First-principles data

Formula & Space group & Case & Theory & Result \\
\hline
TaVO5 & Pmc21 & on the lattice of TaNbO5 & DFT (PBE) & theoretical band-gap energy 1.27 eV \\
SnSiN2O & Cc & - & HSEsol & theoretical smallest direct gap 3.660 eV \\